Computed values

Formula	Symmetry	System	Functional	Result
trigonal FeAlF₆	P3̄1c	neutral aluminum self-interstitial (Alᵢ), 48 atoms/cell	DD-RSH-CAM	theoretical energy of the lowest unoccupied state relative to the highest occupied state 4.528 eV; total spin moment ms of the cell 27 μ_B; largest local magnetic moment (spin contribution) 4.572 μ_B
tetragonal CoAl₅	I4/mcm	-	DFT (PBEsol)	lattice parameter along the a axis 6.198 angstrom; lattice parameter c 9.524 angstrom